DFT results

Task: estimate the r2SCAN+D3(BJ) result for neutral Gaᵢ in tetragonal Ga₇Ca₂Ge (P4̄m2) (30-atom cell, from the pure elements) (remark: doubtful: it includes the strain energy of another functional's geometry).
Answer: formation enthalpy 2.10 eV

Q: What does HISS+SOC give for the (110) tetragonal ZnAgYLa surface (P4mm) (7.7 Å film) (remark: doubtful)?
A: The density of states within about 0.2 eV of the Fermi energy is 0.699 states/eV per atom.